Calculated properties

r2SCAN run on Ho2Nb3Ge4 (No. 62) finished: closest Ge–Ge contact distance = 2.60 Å, first-neighbor distance r(Nb–Ge) = 2.63 Å, first-neighbor distance r(Ho–Ge) = 2.84 Å
r2SCAN run on Sc2RuAu (No. 123) finished: first-neighbor distance r(Sc–Au) = 2.84 Å, first-neighbor distance r(Sc–Ru) = 2.84 Å
r2SCAN run on Sc3RhGa5 (No. 38) finished: first-neighbor distance r(Rh–Ga) = 2.50 Å, closest Ga–Ga contact distance = 2.57 Å, first-neighbor distance r(Sc–Ga) = 2.81 Å
r2SCAN run on Ag2Sb (No. 12) finished: first-neighbor distance r(Ag–Sb) = 2.89 Å, closest Ag–Ag contact distance = 2.90 Å